Calculated properties

* pristine Cu(111), tricarbonyl(1,3-cyclohexadiene)ruthenium adsorbed on a full inhibitor layer of aniline (bound by aniline → C6H6N* + ½ H2; 5.4 per nm²), less one molecule per cell,, surface cell area 1.48 nm², p = 10 Pa: transition-state theory on optB88-vdW//r2SCAN+rVV10 (remark: not checked against measurements; with estimated vibrations) log10 of the fractional coverage of physisorbed or chemisorbed intact molecules in equilibrium with the gas at 250 °C, not counting reactions -8.6
* bare W(110), (cyclopentadienyl)tris(dimethylamido)hafnium adsorbed on a full inhibitor layer of (dimethylamino)dimethyl(octyl)silane (bound by SiMe2(nOct)(NMe2) → SiC11H26N* + CH3*; 1.3 per nm²), 1.48 nm² cell, gas at 10 Pa: transition-state theory on optB88-vdW//r2SCAN+rVV10 (remark: not checked against measurements; with estimated vibrations) log10 of the fractional coverage of physisorbed or chemisorbed intact molecules in equilibrium with the gas at 250 °C, not counting reactions -4.5